Computed values

Zr8N3O2(110) surface (C2/m, #12), 11.0 Å thick by PBEsol -> density of states within about 0.2 eV of the Fermi level 0.701 states/eV per atom
CrB-type scandium monosilicide by LDA -> density of states within about 0.2 eV of the Fermi level 0.540 states/eV per atom, mean Fermi velocity 4.148 10⁵ m/s
PdSe (palladium monoselenide) (P4_2/mmc, #131), (101) facet, 12.7 Å thick by LDA -> density of states within about 0.2 eV of the Fermi level 0.270 states/eV per atom
Ba3In2Ge2 (Immm), (100) surface, 6.7 Å film by HSE06 -> density of states within about 0.2 eV of the Fermi level 0.516 states/eV per atom
WYO4(010) surface (C2/c, #15), 5.5 Å thick by HISS (remark: doubtful: the cell's symmetry or starting geometry may have kept it from a lower structure) -> density of states within about 0.2 eV of the Fermi level 0.309 states/eV per atom
SnAg3 (I4/mmm, #139) by PBEsol -> density of states within about 0.2 eV of the Fermi level 0.281 states/eV per atom, mean Fermi velocity 9.338 10⁵ m/s
VNb2Si2(100) surface (P4/mbm, #127), 13.0 Å thick by BEEF-vdW -> density of states within about 0.2 eV of the Fermi level 0.738 states/eV per atom
PtV2Si2(100) surface (P4/mbm, #127), 9.3 Å thick by HSE06 -> density of states within about 0.2 eV of the Fermi level 0.426 states/eV per atom
Ga2Nb2Hf(100) surface (P4/mbm, #127), 14.0 Å thick by HISS -> density of states within about 0.2 eV of the Fermi level 0.615 states/eV per atom
ThSi2-type yttrium disilicide(110) surface (I4_1/amd, #141), 8.3 Å thick by HSE06 -> density of states within about 0.2 eV of the Fermi level 0.363 states/eV per atom
Mo3Ti3Ge2Si(10-10) surface (P-62m, #189), 6.0 Å thick by PBEsol -> density of states within about 0.2 eV of the Fermi level 0.963 states/eV per atom
VHf3NbC5, (010) film, about 9 Å thick (on the ordered crystal's own axes), with Ti for the outermost Nb by PBEsol -> density of states within about 0.2 eV of the Fermi level 0.315 states/eV per atom